Computed values

## amorphous SiO2 with 4.1 OH per nm², reaction [C4H7O2]* + Mo(CO)6 → [C4H7O2]Mo(CO)5* + CO at a full inhibitor layer of butanoic acid (bound by nPrCOOH + OH* → C4H7O2* + H2O; 3.4 per nm²), 1.45 nm² cell
optB88-vdW//r2SCAN+rVV10 results
remark: not checked against measurements; one patch of a glass that a learned potential made; the slab has a lower form
ΔE_rxn (separated reactants → adsorbed products): 0.06 eV

## CH2CHCHC adsorbed on Al/Sc-terminated Al3Sc(111)
RPBE//rev-vdW-DF2 results
remark: the same calculation in rev-vdW-DF2 missed its lab check
ΔE_form (ref. CH₄(g) and H₂(g)): 5.50 eV

## gas-phase reaction SnCl3(NEtMe) → SnCl3 + NEtMe
a collision-limit estimate on ωB97M-V//PBE0-D3(BJ) results
remark: not checked against measurements
upper-limit estimate of log10(k∞ / s⁻¹) at T = 200 °C: -7.1
upper-limit estimate of log10(k∞ / s⁻¹) at T = 300 °C: -2.5
upper-limit estimate of log10(k∞ / s⁻¹) at T = 400 °C: 0.8

## amorphous InGaZnO4 (cooled at 270 K/ps), O atom (of a hydroxyl; neighbours Zn at 2.01 Å (which has 5 O), In at 2.14 Å (5 O); H at 0.979 Å; 0.98 Å from the defect) at an O vacancy holding two H (charge +2; as one H on metal and a hydroxyl; the missing O was bonded to 2 In and 1 Ga; nearest metals Ga at 1.8 Å, In at 2.4 Å, Zn at 2.9 Å, In at 3.0 Å and In at 3.7 Å)
r2SCAN ΔSCF results
remark: a learned potential made the glass; without the cell's charged background, about 0.2 eV higher per unit of positive charge
O 1s XPS binding energy shift vs. the mean over O atoms in the defect-free film: 1.22 eV

## alpha-Al2O3 (R-3c), Br on O's site, net spin 1 μB at charge 0 and 0 μB at charge -1
r²SCAN results
remark: one charge is never the lowest (negative U); such energies were too low in their lab check
vertical optical ionization energy, electron to the conduction band, initial charge state -1: 2.34 eV
vertical emission energy for radiative capture of a hole by the defect in charge state -1: 4.81 eV

## gaseous TiMeCl, name: chloro(methyl)titanium
binary-encounter-Bethe (BEB) theory on Hartree-Fock orbitals with an ωB97M-V threshold results
remark: not checked against measurements; Hartree-Fock's electronic state may differ from DFT's
Maxwellian EII rate coefficient at kT_e = 2 eV: 4.3e-16 m³/s
Maxwellian EII rate coefficient at kT_e = 3 eV: 2.9e-15 m³/s
Maxwellian EII rate coefficient at kT_e = 5 eV: 1.7e-14 m³/s
Maxwellian EII rate coefficient at kT_e = 10 eV: 7.9e-14 m³/s

## dissociative ionization of gaseous Ag(O₂CH) by electron impact yielding Ag⁺ + O₂CH + 2 e⁻
ωB97M-V//ωB97X-D3(BJ) results
remark: not checked against measurements
0 K thermochemical limit for the reaction: 10.55 eV

## gaseous In(OEt)3⁺, doublet, cation of: triethoxoindium
ωB97X-D3(BJ) results
In partial atomic charge (Hirshfeld): 0.81 e
least positive Hirshfeld charge on one ethoxo ligand: -0.08 e
most positive Hirshfeld charge on one ethoxo ligand: 0.36 e
Hirshfeld spin population ρ_spin(In): 0.01
lowest Hirshfeld spin population on one ethoxo ligand: 0.00
highest Hirshfeld spin population on one ethoxo ligand: 0.98

## the reaction RuOF2* → RuF2* + O* on Ru(0001)
harmonic transition-state theory on rev-vdW-DF2 results
remark: this method missed its lab check on barriers; further bonds break past the saddle
base-10 logarithm of the forward reaction rate constant in s⁻¹ at 200 °C: 9.5
base-10 logarithm of the forward reaction rate constant in s⁻¹ at 300 °C: 10.2
base-10 logarithm of the forward reaction rate constant in s⁻¹ at 400 °C: 10.6
lg(k_rev/s⁻¹) at 300 °C, site-normalised, unit coverages: 4.9
log₁₀ of the surface reaction probability per collision from the gas phase at 300 °C: 0.0

## cubic Y₂O₃, Pt interstitial (Ptᵢ), with the pure elements as reservoirs
HSE results
remark: a lower state may be missing; a hybrid suits this metal reservoir poorly; not checked against measurements
midgap formation energy: 3.83 eV
defect charge state q (EF at midgap): 0.00 e
formation energy at the VBM for charge state +4: -4.00 eV
formation energy at the VBM for charge state +3: -2.51 eV
formation energy at the VBM for charge state +2: -1.01 eV
formation energy at the VBM for charge state 0: 3.83 eV

## sinoite (Si₂N₂O), N–vacancy defect pair (N_O–V_O), charge +1, Cs symmetry, local vibrational mode: the 2nd highest of 2, in a phonon gap
RPBE at r2SCAN's lattice results
remark: its lab check passed, but had no case like this; the structure may be metastable in r2SCAN; may lie within the host's longitudinal optical band
ν_harm: 793 1/cm

## CH₃CHCH* dissociation into CH₃CCH* and H* on the Si-terminated C49-TiSi₂(021) surface (a < c < b)
RPBE//rev-vdW-DF2 results
remark: not checked against measurements
ΔE of reaction with adsorbates at infinite separation: 0.38 eV

## ZrAl (Cmcm), exchange of a host Zr atom with a neighboring Zr vacancy, 4.08 Å jump with fractional vector 0, 0.32, 0.5
r²SCAN results
remark: not checked against measurements
saddle-point energy relative to the initial state: 3.66 eV

## gas-phase dissociation MoO2(acac)2⁻ → MoO2(acac) + acac⁻, acac: acetylacetonato
ωB97M-V//ωB97X-D3(BJ) results
remark: not checked against measurements
energy of dissociation at 0 K: 1.70 eV

## gas-phase reaction vtms → Si(CH3)2(CHCH2) + CH3, vtms: vinyltrimethylsilane, SiC5H12
optB88-vdW//PBE0-D3(BJ) results
reaction enthalpy at 298 K: 354.9 kJ mol⁻¹

## W(110) (clean surface), reaction MoCl5 → MoCl4* + Cl* at a full inhibitor layer of 1,3-diisopropylimidazol-2-ylidene (bound by IiPr → C9H15N2* + ½ H2; 1.3 per nm²), 1.48 nm² cell, gas at 10 Pa
transition-state theory on rev-vdW-DF2//r2SCAN+rVV10 results
remark: not checked against measurements; an unconfirmed saddle; other bonds change too; the inhibitors move aside, over an unknown barrier; with estimated vibrations
base-10 logarithm of the per-site net rate in s⁻¹ at 250 °C, assuming no competing reactions: 4.1
base-10 logarithm of the per-site net rate in s⁻¹ at 400 °C, assuming no competing reactions: 3.8
base-10 logarithm of the per-site net rate in s⁻¹ at 550 °C, assuming no competing reactions: 3.4

## Mo(110) (clean surface), reaction C4H10O3P* → C4H9* + HO3P* at a full inhibitor layer of butylphosphonic acid (bound by BuPO3H2 → PC4H10O3* + ½ H2; 5.9 per nm²), 1.54 nm² cell
r2SCAN+rVV10 results
remark: this method missed its lab check on layers' densities and losses; a structure isn't fully relaxed; other bonds change too; the products may lie far above their lowest places
reaction energy to the adsorbed products: 5.43 eV

## NH₃(ads) on surface-fluorinated wurtzite-structure ZnO(10-10) with 11.9 F per 100 Å², coverage 0.75 per nm², intact
r2SCAN+rVV10 results
remark: the surface is metastable, as it has a lower form; a bond of the surface opens
Bader charge on the adsorbate (net, positive for electron loss): 0.17 e
E_vac(after adsorption) − E_vac(before adsorption): -1.22 eV

## BaTiO₃ with the ilmenite structure, stress-free
HSE06 on r2SCAN+rVV10 geometries results
remark: not checked against measurements; the ilmenite-type cell's phonons weren't tested
energy relative to perovskite: 615.4 meV per formula unit

## bare (101) surface of anatase TiO₂, surface Ti atom (bonded to 4 O, and to F of the adsorbate; 0.8 Å below the adsorbate-free surface's top heavy atom) beside reacted MoF6 (split into F5Mo (on O and Ti) and F (on Ti)), coverage 0.86 per nm²
r2SCAN on r2SCAN+rVV10 geometries results
remark: other products may be lower
Bader effective charge of titanium in the ground state: 2.33 e

## amorphous indium gallium zinc oxide with an atomic ratio of In:Ga:Zn = 1:3:2, Zn atom (bonded to 4 O at 1.92 to 2.00 Å), defect-free, quenched sample 3
HSE06 on r2SCAN geometries results
remark: such values missed their lab check; a learned potential made the glass
⁶⁷Zn quadrupole coupling constant (C_Q): 19.7 MHz

## hydroxylated monoclinic ZrO2(-111), with 4.5 bridging OH per nm², bis(cyclopentadienyl)ruthenium adsorbed, 1.33 nm² cell, gas at 10 Pa
transition-state theory on optB88-vdW//r2SCAN+rVV10 results
remark: not checked against measurements
lg θeq for molecular adsorption at 250 °C, with no reactions considered: -4.9

## gaseous InMe2Br, name: bromodimethylindium
ωB97M-V//ωB97X-D3(BJ) results
weight of In-centered 5p orbitals in the relaxed anion's excess-electron orbital: 41 %
weight of In-centered 5s orbitals in the relaxed anion's excess-electron orbital: 24 %
weight of C-centered 2p orbitals in the relaxed anion's excess-electron orbital: 12 %
weight of Br-centered 4p orbitals in the relaxed anion's excess-electron orbital: 6 %
proportion of the added electron's orbital lying outside the occupied shells of the free atoms at the optimized anion geometry: 9 %
RMS radius of the excess-electron orbital in the relaxed anion: 2.2 angstrom

## B transport along the Σ11 (113)/[1-10] symmetric tilt grain boundary in face-centred cubic Rh
r²SCAN results
remark: this method missed its lab check
activation energy Q for diffusion parallel to [1-10], incl. any defect formation: 1.92 eV
activation energy Q for diffusion parallel to [33-2], incl. any defect formation: 2.26 eV
minimum activation energy over directions, referenced to bulk diffusion: -0.24 eV
Qgb − Qv + E_seg (minimum over directions, E_seg < 0 for segregation): -1.08 eV

## AlAs (F-43m), 1/6[11-2](111) slip, in the glide set
r²SCAN results
remark: not checked against measurements
unstable stacking-fault energy, relaxed only along the normal: 1344 mJ/m²
u_max/u_slip on the γ-line, with relaxation only perpendicular to the slip plane: 0.5
peak restoring shear stress from the GSFE curve, normal-only relaxation: 18.87 GPa
generalised stacking fault energy at complete slip, with relaxation restricted to the normal direction: 26.7 mJ/m²

## gas-phase negative ion formation via e⁻ + WHF₃ → WF₃ + H⁻
PBE0-D3(BJ)//ωB97X-D3(BJ) results
remark: not checked against measurements; a ground state's spin is unsure
0 K thermochemical limit for the reaction: 2.16 eV

## dissociation of adsorbed CuH into adsorbed Cu and H on Cu(111)
rev-vdW-DF2 results
remark: this method missed its lab check
intrinsic activation energy of the surface step, from the adsorbed reactant: 0.02 eV

## initially bare AlN(10-10), after replacing 3.2 N per nm² by 3 Br each, removal of one surface atom as AlBr3(g), 0.93 nm² cell
rev-vdW-DF2//r2SCAN+rVV10 results
remark: not checked against measurements; a rebuilt layer, which a real surface needn't reach; an upper bound
removal energy at the easiest site found, with any ligands taken from the surface: 2.63 eV

## an O vacancy near the interface of amorphous HfO2 on amorphous InGa3Zn2O8, 0.7 Å into the amorphous InGa3Zn2O8 from interface 1, total charge 0, reaction: the O vacancy + H2 → 2 H on its cations
r²SCAN results
remark: one path at one site in one model; an end point may not be fully relaxed; more than one step, with one saddle converged; the products have a lower arrangement; only H's modes are counted; not checked against measurements
zero-point energy contribution to the forward reaction barrier for hydrogen (¹H): -0.083 eV
ΔE_ZPE‡ (forward, D): -0.059 eV
ZPE correction to the reverse activation energy (H): -0.112 eV
ΔZPE‡_rev (D): -0.079 eV
reaction-energy shift from zero-point motion for ¹H: 0.029 eV
ZPE correction to the reaction energy (D): 0.020 eV

## Si dangling bond with two Si and one O back bonds near the interface of Si(001) with a HfO₂/SiO₂ stack, 0.6 Å into the Si from interface 1, the upper (001) face of Si against SiO2, total charge +1, reaction: Si-H + H in a bond of the channel → bare Si + H2
r2SCAN + transition-state theory with a kT/h prefactor results
remark: one path at one site in one model; the reactants have a lower arrangement; the same calculation in HSE06 missed its lab check
decadic logarithm of the forward rate constant in 1/s, corrected for zero-point energy, at 125 °C: 2.9
decadic logarithm of the forward rate constant in 1/s, corrected for zero-point energy, at 400 °C: 7.2

## surface reaction CH₃CH(CH₃)NC(CH₃)NC(CH₂)CH₃* → CH₃C(CH₂)NC(CH₃)NC(CH₃)CH₃* + H* on the Ni-terminated δ-Ni₂Si(100) surface (axes b < a < c)
harmonic transition-state theory on RPBE//rev-vdW-DF2 results
base-10 logarithm of the forward reaction rate constant in s⁻¹ at 200 °C: 2.0
base-10 logarithm of the forward reaction rate constant in s⁻¹ at 300 °C: 4.0
base-10 logarithm of the forward reaction rate constant in s⁻¹ at 400 °C: 5.4
lg(k_rev/s⁻¹) at 300 °C, site-normalised, unit coverages: 7.3

## N occupying the oxygen site in amorphous 4:2:3 In-Ga-Zn oxide, at an O site originally bonded to Ga at 1.82 Å, Zn at 1.97 Å, Zn at 2.02 Å, In at 2.26 Å, Fermi level at the conduction band minimum, against ½N2 and ½O2
DD-PBE0 results
remark: a learned potential made the glass; not checked against measurements, and a related check on crystals missed; a single hole may be bound too weakly; one site in one model
E_f (q = 0): 5.17 eV